Calculated properties

PBEsol ΔSCF on r2SCAN+rVV10 geometries predicts that a surface Co atom (bonded to 9 Co, and to 2 C of the adsorbate; 0.1 Å above the adsorbate-free surface's top heavy atom; one of 2 alike) beside intact adsorbed pyrrole on bare Co(0001) (coverage 1.19 per nm²) (remark: its lab check passed, but had no case like this; its calibration, in a metal, may not carry over; about the mean of a spin-split line) has a Co 2p3/2 binding energy (referenced to the Fermi level, calibrated to one measured line) of 778.29 eV.